| compound | symmetry | case | method | result |
|---|---|---|---|---|
| monoclinic CoSe₂ | C2/m, monoclinic | (001)-oriented surface, 8.0 Å slab | PBEsol | D(E) averaged from about 0.2 eV below to about 0.2 eV above EF 0.388 states/eV per atom |
| tetragonal TaNb₂As | I4̄, tetragonal | (110)-oriented surface, 14.5 Å slab | PBEsol | D(E) averaged from about 0.2 eV below to about 0.2 eV above EF 0.812 states/eV per atom |
| orthorhombic TaRh₂ | Pnma, orthorhombic | (001)-oriented surface, 8.2 Å slab | PBEsol | D(E) averaged from about 0.2 eV below to about 0.2 eV above EF 0.540 states/eV per atom |
| AgAuCuSn | - | film, in (010) orientation,, roughly 9 angstroms thick, using the ordered phase's crystallographic axes, outermost silver atoms replaced by indium | MGGAC | D(E) averaged from about 0.2 eV below to about 0.2 eV above EF 0.365 states/eV per atom |
| YRh2GaSi | P4/nmm | - | r²SCAN+SOC | D(E) averaged from about 0.2 eV below to about 0.2 eV above EF 0.581 states/eV per atom |
| Zr3NbBi | C2/m | (001) surface, 11.0 Å film | HSE06 | D(E) averaged from about 0.2 eV below to about 0.2 eV above EF 1.041 states/eV per atom |
| cubic TaW₂Mo | F4̄3m, cubic | (110)-oriented surface, 6.7 Å slab | HISS+SOC | D(E) averaged from about 0.2 eV below to about 0.2 eV above EF 0.625 states/eV per atom |
| WPt5Zn4 | P4/mmm | (110) surface, 7.9 Å film | PBEsol | D(E) averaged from about 0.2 eV below to about 0.2 eV above EF 0.493 states/eV per atom |
| hexagonal Hf₃RhAu₂Al₃ | P6̄2m, hexagonal | - | r²SCAN | D(E) averaged from about 0.2 eV below to about 0.2 eV above EF 0.436 states/eV per atom |
| hexagonal SrGa₅ | P6/mmm, hexagonal | (112̄0)-oriented surface, 6.8 Å slab | r²SCAN+SOC | D(E) averaged from about 0.2 eV below to about 0.2 eV above EF 0.300 states/eV per atom |
| VMo | Fd-3m | - | LDA | D(E) averaged from about 0.2 eV below to about 0.2 eV above EF 0.806 states/eV per atom; ⟨vF⟩ 5.565 10⁵ m/s |
| orthorhombic Co₃Si | Cmcm, orthorhombic | - | r²SCAN | D(E) averaged from about 0.2 eV below to about 0.2 eV above EF 0.434 states/eV per atom; spin polarization around the Fermi energy -6.94 %; highest spin magnetic moment among all atomic sites 1.840 μB |